Task: estimate the RPA@r2SCAN result for titanium(IV) selenide [P63mc] (external pressure of 4 GPa).
Answer: H − H(R-3m) -66.54 meV atom⁻¹